We ran HSE on δ-gadolinium pyrosilicate (100) (space group Pnma, No. 62) (terminated by 2 O, with Si beneath, from the bulk band edges) and found that its electron affinity is 2.12 eV. When AuBe5-type ZrNi₅ (111) (terminated by half a plane of Ni, with Ni and Zr beneath) is calculated with r²SCAN, the work function is 4.32 eV. When Li1 O6 Ru1 Sr3 (011̄2) (space group R3̄c, No. 167) (terminated by half a plane of LiSr, with O beneath, from the bulk band edges) is calculated with HSE, the ionization potential is 4.01 eV. We ran r²SCAN on Ca3 Cu2 O5 (011) (space group Immm, No. 71) (terminated by half a plane of O, with Cu, O and Ca beneath) and found that its moment within spheres of topmost atoms (Cu) is 0.39 μB.